DFT results

tetragonal lithium indium oxide, +1.2% (100) biaxial strain
functional: PBEsol
lowest optical phonon at the zone centre (negative if imaginary): 132.7 cm⁻¹
mean electronic relative permittivity: 4.414
long-wavelength refractive index (mean over directions): 2.101

kalininite (zinc thiochromite), under uniaxial strain of -1.5% in the [001] direction, other dimensions fixed
functional: PBE
lowest optical phonon at the zone centre (negative if imaginary): 122.7 cm⁻¹

RbLaMn₄As₄ [C2/m, no. 12]
functional: MACE-MPA-0 (machine-learned potential)
lowest optical phonon at the zone centre (negative if imaginary): 67.09 cm⁻¹

GaScNAs [P3m1, no. 156]
functional: PBE
computed band gap: 0.56 eV